Formula; System; Functional; Computed bandgap energy (at the transition state) [eV]
polar orthorhombic (Pca21) ZrO2 with Sr on 3.12% of the cation sites and compensating vacancies on 1.56% of the O sites; (001) film, +3% biaxial strain, Zr31SrO63 SQS cell, homogeneous polarization switching with polar and spacer layers interchanged; HSE06 on r²SCAN+rVV10 geometries; 5.05